DFT results

Compound  Space group  System  Functional  Result
Mg6Pt5Ag  -  (001) film, about 14 Å thick ({101} on the underlying tetragonal axes), with Cd for the outermost Mg  DFT-PBEsol  density of states within about 0.2 eV of the Fermi level 0.294 states/eV per atom
orthorhombic Co6Ni3Cu  #38  -  DFT-r2SCAN  lattice constant a 4.033 Å; lattice constant b 12.32 Å; lattice constant c 4.318 Å; density 9.184 g/cm³; mean distance to the nearest neighbour 2.445 Å; shortest distance between two atoms 2.438 Å
trigonal LaAu2ZnGa2(10-10)  #164  11.4 Å slab  DFT-r2SCAN  work function 4.41 eV
rhombohedral LaLuCu2O6  #155  -  DFT-r2SCAN  density 8.101 g/cm³; mean distance to the nearest neighbour 2.018 Å; lattice constant a 5.448 Å; lattice constant c 12.85 Å; mean distance from La to its 9 nearest neighbours 2.603 Å; mean distance from Lu to its 9 nearest neighbours 2.522 Å